Calculated properties

green phase CuSm2BaO5 by r2SCAN+U → mean Bader charge (Ba) 1.55 e, mean Bader charge (Sm) 2.13 e, mean Bader charge (Cu) 1.07 e, mean Bader charge (O) -1.38 e
PtRh6Ni5 (Cmmm, No. 65) by r2SCAN → states at the Fermi level per eV per atom of its element (Ni 3d) 0.95, states at the Fermi level per eV per atom of its element (Rh 4d) 1.17, states at the Fermi level per eV per atom of its element (Pt 5d) 0.78
PaGaRbCl6 (P-31c, No. 163) by r2SCAN+rVV10 → other spins edge below the valence band top 2.02 eV, other spins edge above the conduction band bottom 0.30 eV
Al3GaIn4Ba2 (P-4m2, No. 115) by r2SCAN → interband ε2 (3 eV) 16, interband ε2 (5 eV) 4.2
AmRbS2 (P63/mmc, No. 194) by r2SCAN+rVV10 → sizes of spin moments (with spin-orbit coupling, Am) 5.67 μB, net spin moment (with spin-orbit coupling) 5.84 μB per formula unit
ScLa3K4S8 (R-3m, No. 166) by r2SCAN+rVV10 → formation energy -2.14 eV per atom
Sn2UCuS5 (Cmc21, No. 36), 119Sn Mössbauer spectrum by r2SCAN+rVV10 → mean isomer shift against CaSnO3 or SnO2 3.53 mm/s
BaRuGe3 (I4mm) by r2SCAN → electrons per atom (filled shells, Ge 4p) 2.8, band centre from the Fermi level (filled shells, Ge 4p) -2.67 eV